First-principles data

[PBEsol on r²SCAN+rVV10 geometries] substrate-free cubic CeO2 film (Fm-3m fluorite phase, (111) orientation, 5 cation layers), H2O uptake: 3 per 51 Å² per face (remark: not checked against measurements): energy relative to the bulk cubic (fluorite, Fm-3m) phase and free H2O at 0 K = 58.2 meV per cation